PBEsol predicts that Li2TaNbO6 in R3 (remark: doubtful: it includes the strain energy of another functional's geometry) has a formation energy of -2.7 eV/atom.